## amorphous mixed oxide of indium, gallium and zinc in the atomic proportions 3:1:2, O atom (bonded to 2 In and 2 Zn at 1.96 to 2.26 Å), melt-quench model no. 4, without defects
DFT-r2SCAN results
remark: such values missed their lab check; a learned potential made the glass
quadrupole coupling C_Q of ¹⁷O: -2.70 MHz
field-gradient asymmetry η: 0.44

## a-InGaZnO4 (cooling rate 270 K/ps), O atom (bonded to 2 In, 1 Ga and 1 Zn; 2.72 Å from the defect) at an O vacancy (charge +2; the missing O was bonded to 2 In and 2 Zn; nearest metals In at 2.2 Å, In at 2.4 Å, Zn at 2.7 Å, Zn at 2.9 Å and Zn at 3.1 Å)
DFT-r2SCAN results
remark: such values missed their lab check; a learned potential made the glass
quadrupole coupling C_Q of ¹⁷O: -2.81 MHz
field-gradient asymmetry η: 0.87

## amorphous In-Ga-Zn oxide (In:Ga:Zn = 2:1:3), O atom (bonded to 1 In, 1 Ga and 2 Zn; to 1 In, 1 Ga and 1 Zn without the defect; 3.13 Å from the defect) at interstitial H (charge -1; as H on metal; nearest metals In at 1.8 Å, In at 2.5 Å, In at 2.9 Å, In at 3.2 Å and Zn at 3.3 Å)
HSE06 on r2SCAN geometries results
remark: such values missed their lab check; a learned potential made the glass; usually not the lowest form at this charge
quadrupole coupling C_Q of ¹⁷O: -2.25 MHz

## amorphous mixed oxide of indium, gallium and zinc in the atomic proportions 1:2:1, O atom (bonded to 2 In and 1 Ga; 2.79 Å from the defect) at interstitial H (charge -1; as H on metal; nearest metals Ga at 1.6 Å, Ga at 2.4 Å, Ga at 2.7 Å, Ga at 2.8 Å and Zn at 3.4 Å)
DFT-r2SCAN results
remark: such values missed their lab check; a learned potential made the glass; usually not the lowest form at this charge
quadrupole coupling C_Q of ¹⁷O: 5.59 MHz
field-gradient asymmetry η: 0.89

## amorphous mixed oxide of indium, gallium and zinc in the atomic proportions 5:1:3, O atom (bonded to 2 In, 1 Ga and 1 Zn at 2.03 to 2.18 Å), melt-quench model no. 3, without defects
DFT-r2SCAN results
remark: such values missed their lab check; a learned potential made the glass
quadrupole coupling C_Q of ¹⁷O: -2.43 MHz
field-gradient asymmetry η: 0.39

## amorphous mixed oxide of indium, gallium and zinc in the atomic proportions 1:1:2, O atom (bonded to 1 Ga and 2 Zn; 3.55 Å from the defect) at an O vacancy holding one H (charge +1; as H on metal; the missing O was bonded to 2 Ga and 1 Zn; nearest metals Ga at 1.8 Å, Ga at 2.1 Å, Ga at 3.2 Å, Zn at 3.4 Å and Zn at 3.4 Å)
LAK on r2SCAN geometries results
remark: such values missed their lab check; a learned potential made the glass; includes a lasting rearrangement of the glass
quadrupole coupling C_Q of ¹⁷O: 4.89 MHz

## amorphous mixed oxide of indium, gallium and zinc in the atomic proportions 3:2:1, O atom (neighbours Ga at 1.84 Å (which has 4 O), Zn at 2.14 Å (6 O), In at 2.27 Å (5 O), In at 2.31 Å (6 O); 3.29 Å from the defect) at an O vacancy (charge +2; the missing O was bonded to 2 In, 1 Ga and 1 Zn; nearest metals Zn at 2.5 Å, In at 2.8 Å, Ga at 2.8 Å, In at 3.3 Å and In at 3.5 Å)
DFT-r2SCAN results
remark: such values missed their lab check; a learned potential made the glass; includes a lasting rearrangement of the glass
quadrupole coupling C_Q of ¹⁷O: 3.83 MHz
field-gradient asymmetry η: 0.79

## amorphous In-Ga-Zn oxide (In:Ga:Zn = 2:2:1), O atom (bonded to 2 In and 1 Ga; to 3 In and 1 Ga without the defect; 2.90 Å from the defect) at interstitial H (charge -1; as a hydroxyl; nearest metals Ga at 2.4 Å, Zn at 2.4 Å, Ga at 2.6 Å, In at 2.8 Å and Zn at 2.9 Å)
LAK on r2SCAN geometries results
remark: such values missed their lab check; a learned potential made the glass; it may ionize in a larger cell; metals trap two of the electrons, and in HSE06 such forms are almost never as stable as charge +1
quadrupole coupling C_Q of ¹⁷O: 4.74 MHz

## amorphous In-Zn oxide (In:Zn = 1:2), O atom (bonded to 2 In and 2 Zn; 3.96 Å from the defect) at an O vacancy holding two H (charge 0; as two H on metals; the missing O was bonded to 4 In; nearest metals In at 2.3 Å, In at 2.6 Å, In at 2.6 Å, In at 2.8 Å and Zn at 3.0 Å)
DFT-r2SCAN results
remark: such values missed their lab check; a learned potential made the glass
quadrupole coupling C_Q of ¹⁷O: -2.47 MHz
field-gradient asymmetry η: 0.81

## amorphous mixed oxide of indium, gallium and zinc in the atomic proportions 4:2:3, O atom (bonded to 1 In and 3 Zn; 3.56 Å from the defect) at interstitial H (charge -1; as a hydroxyl; nearest metals Zn at 2.3 Å, Ga at 2.3 Å, Zn at 2.6 Å, Zn at 2.7 Å and In at 2.7 Å)
DFT-r2SCAN results
remark: such values missed their lab check; a learned potential made the glass; metals trap two of the electrons, and in HSE06 such forms are almost never as stable as charge +1
quadrupole coupling C_Q of ¹⁷O: -1.14 MHz
field-gradient asymmetry η: 0.83

## amorphous mixed oxide of indium, gallium and zinc in the atomic proportions 2:1:1, O atom (bonded to 3 In; 2.95 Å from the defect) at an O vacancy (charge +2; the missing O was bonded to 1 In, 1 Ga and 1 Zn; nearest metals Ga at 2.1 Å, Zn at 2.1 Å, In at 2.3 Å, In at 3.7 Å and In at 3.8 Å)
HSE06 on r2SCAN geometries results
remark: such values missed their lab check; a learned potential made the glass
quadrupole coupling C_Q of ¹⁷O: 5.66 MHz

## amorphous InZnO_x (In/Zn = 2/1), O atom (bonded to 3 In and 1 Zn; 2.88 Å from the defect) at an O vacancy holding one H (charge +1; as H on metal; the missing O was bonded to 3 In; nearest metals In at 2.0 Å, In at 2.1 Å, In at 2.8 Å, In at 3.3 Å and In at 3.7 Å)
LAK on r2SCAN geometries results
remark: such values missed their lab check; a learned potential made the glass
quadrupole coupling C_Q of ¹⁷O: -1.69 MHz

## amorphous InGaO_x (In/Ga = 1/1), O atom (bonded to 1 In and 2 Ga; 3.63 Å from the defect) at an O vacancy (charge 0; the missing O was bonded to 3 In and 1 Ga; nearest metals Ga at 1.8 Å, In at 1.8 Å, In at 2.2 Å, In at 2.5 Å and Ga at 3.3 Å)
DFT-r2SCAN results
remark: such values missed their lab check; a learned potential made the glass
quadrupole coupling C_Q of ¹⁷O: 5.28 MHz
field-gradient asymmetry η: 0.18

## amorphous In-Ga oxide (In:Ga = 3:1), O atom (bonded to 2 In and 1 Ga; 3.28 Å from the defect) at interstitial H (charge -1; as a hydroxyl; nearest metals In at 2.6 Å, Ga at 2.6 Å, In at 2.8 Å, In at 2.8 Å and In at 3.1 Å)
LAK on r2SCAN geometries results
remark: such values missed their lab check; a learned potential made the glass; it may ionize in a larger cell; metals trap two of the electrons, and in HSE06 such forms are almost never as stable as charge +1; includes a lasting rearrangement of the glass
quadrupole coupling C_Q of ¹⁷O: 3.70 MHz

## amorphous InZnO_x (In/Zn = 1/3), O atom (bonded to 1 In and 3 Zn; 3.82 Å from the defect) at an O vacancy holding one H (charge -1; as H on metal; the missing O was bonded to 1 In and 3 Zn; nearest metals Zn at 2.0 Å, Zn at 2.1 Å, Zn at 2.4 Å, In at 2.5 Å and Zn at 3.1 Å)
DFT-r2SCAN results
remark: such values missed their lab check; a learned potential made the glass; it may ionize in a larger cell; metals trap two of the electrons, and in HSE06 such forms are almost never as stable as charge +1; includes a lasting rearrangement of the glass
quadrupole coupling C_Q of ¹⁷O: 1.42 MHz
field-gradient asymmetry η: 0.16

## amorphous Ga2O3 (a-Ga2O3), O atom (bonded to 3 Ga; 2.84 Å from the defect) at an O vacancy (charge +2; the missing O was bonded to 3 Ga; nearest metals Ga at 2.1 Å, Ga at 2.1 Å, Ga at 2.3 Å, Ga at 2.7 Å and Ga at 3.1 Å)
DFT-r2SCAN results
remark: such values missed their lab check; a learned potential made the glass
quadrupole coupling C_Q of ¹⁷O: 4.62 MHz
field-gradient asymmetry η: 0.29

## amorphous mixed oxide of indium, gallium and zinc in the atomic proportions 2:3:1, O atom (bonded to 1 In, 1 Ga and 1 Zn; 2.98 Å from the defect) at an O vacancy holding one H (charge +1; as H on metal; the missing O was bonded to 1 In and 2 Ga; nearest metals Ga at 1.8 Å, In at 2.2 Å, Ga at 2.9 Å, Ga at 3.4 Å and Ga at 3.6 Å)
LAK on r2SCAN geometries results
remark: such values missed their lab check; a learned potential made the glass; includes a lasting rearrangement of the glass
quadrupole coupling C_Q of ¹⁷O: 4.02 MHz

## amorphous In2O3 (a-In2O3), O atom (bonded to 4 In; 3.48 Å from the defect) at interstitial H (charge -1; as a hydroxyl; nearest metals In at 2.9 Å, In at 2.9 Å, In at 2.9 Å, In at 3.0 Å and In at 3.0 Å)
LAK on r2SCAN geometries results
remark: such values missed their lab check; a learned potential made the glass; it may ionize in a larger cell; metals trap two of the electrons, and in HSE06 such forms are almost never as stable as charge +1; includes a lasting rearrangement of the glass
quadrupole coupling C_Q of ¹⁷O: -1.79 MHz

## amorphous mixed oxide of indium, gallium and zinc in the atomic proportions 3:1:1, O atom (of a hydroxyl; neighbours In at 2.20 Å (which has 5 O), In at 2.26 Å (5 O), In at 2.36 Å (4 O); H at 0.972 Å; 0.97 Å from the defect) at an O vacancy holding two H (charge +2; as one H on metal and a hydroxyl; the missing O was bonded to 2 In and 2 Zn; nearest metals In at 2.0 Å, Zn at 2.2 Å, In at 2.4 Å, Zn at 2.7 Å and Zn at 3.1 Å)
DFT-r2SCAN results
remark: such values missed their lab check; a learned potential made the glass
quadrupole coupling C_Q of ¹⁷O: -5.04 MHz
field-gradient asymmetry η: 0.45

## amorphous mixed oxide of indium, gallium and zinc in the atomic proportions 1:1:4, O atom (bonded to 4 Zn; 3.03 Å from the defect) at an O vacancy (charge 0; the missing O was bonded to 1 Ga and 3 Zn; nearest metals Zn at 1.5 Å, Ga at 1.6 Å, Zn at 2.2 Å, Zn at 2.6 Å and Zn at 2.8 Å)
LAK on r2SCAN geometries results
remark: such values missed their lab check; a learned potential made the glass; includes a lasting rearrangement of the glass; the sign means little, as η is near 1
quadrupole coupling C_Q of ¹⁷O: -2.53 MHz

## amorphous InZnO_x (In/Zn = 1/5), O atom (bonded to 4 Zn; 3.81 Å from the defect) at interstitial H (charge +1; as a hydroxyl; nearest metals Zn at 2.4 Å, In at 2.8 Å, Zn at 2.8 Å, Zn at 2.8 Å and In at 2.9 Å)
HSE06 on r2SCAN geometries results
remark: such values missed their lab check; a learned potential made the glass; includes a lasting rearrangement of the glass
quadrupole coupling C_Q of ¹⁷O: -3.15 MHz

## amorphous mixed oxide of indium, gallium and zinc in the atomic proportions 1:4:1, O atom (bonded to 2 Ga and 2 Zn at 1.89 to 2.33 Å), melt-quench model no. 2, without defects
LAK on r2SCAN geometries results
remark: such values missed their lab check; a learned potential made the glass
quadrupole coupling C_Q of ¹⁷O: -3.48 MHz

## amorphous In-Ga-Zn oxide (In:Ga:Zn = 1:3:2), O atom (bonded to 2 Ga and 1 Zn; 3.54 Å from the defect) at interstitial H (charge +1; as a hydroxyl; nearest metals Ga at 2.5 Å, Zn at 2.6 Å, Zn at 2.6 Å, Zn at 2.7 Å and Zn at 2.7 Å)
DFT-r2SCAN results
remark: such values missed their lab check; a learned potential made the glass
quadrupole coupling C_Q of ¹⁷O: 5.01 MHz
field-gradient asymmetry η: 0.47